Calculated properties

[r2SCAN molecular dynamics] adsorbate-free W(100), recoil ejection of W from the surface, kick 25° from the outward normal at a random open azimuth to the W atom, which has 9 W-W bonds to the surface and is outermost, 0.80 nm² cell at 0 K, one trajectory after a recoil of 13.4 eV: local magnetic moment in the atomic spheres of the W at 17.44 fs = 1.35 μ_B, local magnetic moment in the atomic spheres of the W at 32.99 fs = 2.61 μ_B, local magnetic moment in the atomic spheres of the W at 49.53 fs = 3.15 μ_B, local magnetic moment in the atomic spheres of the W at 70 fs = 3.46 μ_B, local magnetic moment in the atomic spheres of the W at 94.9 fs = 3.81 μ_B, local magnetic moment in the atomic spheres of the W at 121.36 fs = 4.02 μ_B